Calculated properties

At the r2SCAN level, the tetragonal Ba₁₅SrCa₄ (100) surface in P4/mmm, No. 123 (terminated by 10 Ba, with Ba₅SrCa₄ beneath and, on the other side, Ba₅SrCa₄-terminated, with 10 Ba beneath) shows an average surface energy of the two slab faces of 0.32 J/m2 and a mean direction-averaged surface stress (tensile positive) of 0.2 N/m.